Simulation summary

Ge, substitutional nickel dopant (Ni(Ge)) by DD-RSH-CAM → closest nickel–germanium distance, charge state 0 2.40 Å, Δr(Ni) from the lattice site, q = 0 0.22 Å, closest nickel–germanium distance, charge state -1 2.38 Å, Δr(Ni) from the lattice site, q = -1 0.13 Å, closest nickel–germanium distance, charge state -2 2.39 Å, Δr(Ni) from the lattice site, q = -2 0.11 Å